Calculated properties

We ran r2SCAN on Mn on the Ni site at the coincidence interface between NiAl(110) and Si-terminated 3C-SiC(111) (most stable site, one solute atom per 1.16 nm², matched at 10:14 surface cells, rotated by 10.9°, SiC strained by 1.4% and -0.6%) (remark: an idealized interface, with no sites tried inside the SiC) and found that its closest Mn-C separation at the solute atom is 2.39 Å, its closest Mn-Al separation at the solute atom is 2.56 Å, its closest Mn-Si separation at the solute atom is 2.58 Å, its closest Mn-Ni separation at the solute atom is 2.81 Å, its q_Bader of the Mn solute is -0.08 e and its Hirshfeld magnetic moment on the Mn solute atom is 3.12 μB.